Within Boltzmann equation in r²SCAN+rVV10, BeCdSn2Sb4 (I-42m) (remark: without scattering by electrons) is found to have a κ_lat anisotropy (most conductive over least conductive direction) at T = 300 K in r2SCAN with a dispersion correction of 1.16, a κ_lat along the lowest-conductivity axis (T = 300 K, r2SCAN+rVV10) of 9.63 W/mK and a directionally averaged lattice thermal conductivity κ_L at 300 K from the r2SCAN phonon BTE of 10.66 W/mK.

Within r2SCAN meta-GGA, the LaAgSb2(101) surface (P4/nmm) is found to have an electron work function of 4.5 eV.

ordered Ga0.875Al0.125As (F-43m) was studied in r2SCAN meta-GGA, where its r2SCAN electron-phonon coupling constant λ at a doping of 0.1 holes per atom equals 0.32, its Allen–Dynes log-average phonon frequency (0.1 holes/atom, r2SCAN) equals 17.0 meV, its superconducting T_c from an anisotropic r2SCAN calculation at a hole concentration of 0.1 per atom equals 0.1 K and its r2SCAN superconducting transition temperature at a doping of 0.1 holes per atom equals 0.1 K.

Y3MnO7 (C222_1) was studied in r2SCAN meta-GGA, where its mean atomic volume equals 13 Å3/atom.

Within r2SCAN meta-GGA, Y2GaSe (Cmcm) is found to have a ΔH_f of -1.4 eV atom⁻¹.

AgIn3As2Te2 (P-4m2) was studied in Boltzmann equation in r²SCAN+rVV10 (remark: without scattering by electrons), where its κ_lat anisotropy (most conductive over least conductive direction) at T = 300 K in r2SCAN with a dispersion correction equals 2.01, its κ_lat along the lowest-conductivity axis (T = 300 K, r2SCAN+rVV10) equals 1.30 W/mK and its directionally averaged lattice thermal conductivity κ_L at 300 K from the r2SCAN phonon BTE equals 2.17 W/mK.

CoC6N6H3 (P-31m) was studied in r²SCAN+rVV10, where its net magnetic moment μ equals 0.0 μ_B/atom.

The (001) surface of Ta3O8 (Pmma) was studied in r2SCAN meta-GGA, where its specific surface energy equals 0.7 J/m².

Within r2SCAN meta-GGA, the Zr6ON2(213) surface (Pnnm) is found to have a specific surface energy of 2.0 J/m².

Within r2SCAN meta-GGA, Ba6PdAu2 (Pnnm) is found to have a theoretical density of 5.09 g/cm^3, an energy relative to the most stable decomposition products of -6 meV per atom, a cohesive energy (E_coh) of 3.11 eV atom⁻¹ and an electronic DOS g(E_F) of 0.63 per eV per atom.

AgGaTeS (Cc) was studied in r²SCANh, where its net magnetic moment μ equals 0.0 μ_B/atom.

ScHf3N4 (Pm-3m) was studied in r²SCAN, with independent particles, where its 365 nm k value of the film equals 0.53 and its thin-film refractive index (n) at λ = 365 nm equals 1.40.

SmCu4Ag (F-43m) was studied in phonons alone in r²SCAN, at 300 K, where its electron λ_mfp (300 K, r2SCAN, any SOC correction applied) equals 8.7 nm and its phonon-limited electrical resistivity at 300 K equals 29.19 μΩ cm.

SmScSe3 (Pnma) (temperature: 300, grain: 50) was studied in r2SCAN meta-GGA, where its κ_L,c(300 K) from DFT (r2SCAN) + phonon BTE equals 1.32 W/mK and its κ_L/κ_L,bulk for a grain size of 50 nm (r2SCAN, 300 K) equals 74.5 %.

Within r²SCAN (on a learned potential's structures, which DFT didn't relax again where its forces were small, with any size correction from that potential's own relaxations), monoclinic Lu2O3 (ion: O, by: vacancy, directions: 1) (remark: here with no correction for the supercell's size) is found to have an E_m(V_O) along the lowest-barrier path of 0.64 eV.

Within HSE06 hybrid DFT, MgCd2S3 (Cmc21) is found to have a theoretical minimum direct band gap of 2.99 eV.